Simulation summary

Task: estimate the r²SCAN+rVV10 with HSE06 band edges result for a Nb$_2$B$_3$ (010)/NaYS$_2$ (0001) Schottky contact (remark: this method failed a lab check: a barrier's change between two metals on one substrate).
Answer: electron injection barrier 0.214 eV and hole injection barrier 2.97 eV